Simulation summary

With a mean-field microkinetic model on optB88-vdW//rev-vdW-DF2 (worse than guessing on published processes), we obtain for thermal ALD of Rh on the Rh(211) surface from cyclopentadienylrhodium dicarbonyl and H2O (doses: 10 Pa for 2 s then 100 Pa for 10 s, with 5 s purges) (remark: this model missed its lab check; every site acts as a step edge in the model; the precursor already loosens a ligand as it lands; the model has no sink for the precursor's carbon, so any that stays limits growth; self-limited growth) a net growth per cycle of rhodium at a deposition temperature of 300 °C of 4.1 atoms/nm² and a net growth per cycle of rhodium at a deposition temperature of 400 °C of 4.2 atoms/nm².